## LaTi2SbO6 (Cm)
AM05 results
volume: 12.2 Å³ per atom